Simulation summary

compound; space group; case; functional; remark; result
Rb2AsP2; Fmmm; Se substituting for As, 1 in 6; HSE; doubtful: a hybrid seldom loses a moment, so this one has probably kept a false state from its start; "computed largest eigenvalue gap in the neighborhood of the Fermi level 0.603 eV; computed E_gap (HOMO-LUMO) 0.000 eV; total magnetization of the cell 0.000 μ_B; maximum site-projected spin moment 0.000 μ_B"
pyrite-type magnesium peroxide; -; As(Mg), 1 out of 16; HSE; doubtful: it includes the strain energy of another functional's geometry; substitutional energy 8.62 eV
CdTiO3 (cadmium titanate); Pmc21, no. 26; neutral V(Ti), supercell size: 40 atoms; GGA-PBEsol; -; "total magnetization of the cell 4 μ_B; maximum site-projected spin moment 0.615 μ_B"
La2AsTe; P4/mmm, no. 123; (110) surface plane, 15.6 Å thin film; HSE; -; work function φ 2.80 eV
B11 TiAg; P4/nmm; Na substituting for Ti, 1 in 16; r²SCAN; -; "cell length a 2.892 Å; lattice parameter c 8.292 Å; ⟨d⟩ from the doped site to its 12 NNs 2.929 Å; relative variation of the volume per atom 1.185 %"
InAl2N3; Imm2, no. 44; (010) surface plane, 14.6 Å thin film; TM; -; surface energy 2.44 J m-2
Nb2Rh9Zn; P4/mmm, no. 123; -; optB88-vdW; -; near-Fermi-level density of states (DOS, window half-width ≈ 0.4 eV) 0.867 states/eV per atom
Nb3Ir4Zn; P4/mmm, no. 123; (110) surface plane, 8.1 Å thin film; HSE12; -; computed band gap Eg 0.00 eV
MgCuAs; P3m1, no. 156; -; r2SCAN+rVV10; doubtful: the average over energy may be far from the value at the Fermi level itself, and can even change the other way; near-Fermi-level density of states (DOS, window half-width ≈ 0.4 eV) 0.130 states/eV per atom
Mo2Se3Te; C2/m, no. 12; atomically thin sheet, 2 monolayers; rVV10; -; VBM depth below vacuum 4.73 eV
NbNiSi2; P4/nmm, no. 129; -; GGA-PBEsol; -; net spin moment 0.05 μ_B/atom
CaPdIn2; -; (001)-oriented slab, ≈8 Å thick, In → Al substitution at the outermost In sites; vdW-DF-cx; -; work function φ 4.05 eV
NbCrSi; P-62m, no. 189; (10-10) surface plane, 5.7 Å thin film; SevenNet-l3i5 (machine-learned potential); -; surface energy 2.47 J m-2
CrMo2CN2; P-6m2, no. 187; S(N), 1 out of 8; GGA-PBEsol; -; substitutional energy 1.27 eV
BaMnP2O7; P-1, no. 2; -; HSE; -; "cell length a 5.463 Å; unit-cell edge length b 7.374 Å; lattice parameter c 7.624 Å"
KBiSTe; R3m, no. 160; (11-20) surface plane, 8.6 Å thin film; r²SCAN; -; VBM depth below vacuum 4.61 eV
TiMnRuAl; F-43m, no. 216; -; GGA-PBEsol; -; formation energy -0.51 eV/atom
InGa3Al4N8; P3m1; Ge substituting for Al (site 4 of 4), 1 in 12; MS0; doubtful: it includes the strain energy of another functional's geometry; substitutional energy 3.80 eV
Zn2HfO4; Pbam, no. 55; Ta(Hf), 1 out of 4; mBEEF; doubtful: it includes the strain energy of another functional's geometry; substitutional energy 3.49 eV
Cd2MnNbO6; C2, no. 5; -; r²SCAN; not the ground state; volume per atom 11.7 Å³/atom
BaZn6Si2; P4/mmm, no. 123; Hg(Zn) (12-fold site), 1 out of 24; HSE; doubtful; near-Fermi-level density of states (DOS, window half-width ≈ 0.4 eV) 0.233 states/eV per atom
Sr8N4O; F-43m, no. 216; -; r²SCAN; -; hole effective mass (harmonic mean over directions) 0.716 mₑ
Ag6Al; C2/m, no. 12; -; r²SCAN; -; "cell length a 9.114 Å; unit-cell edge length b 4.101 Å; lattice parameter c 6.409 Å"
AlBN2; R3m, no. 160; -; r²SCAN; -; computed band gap Eg 3.78 eV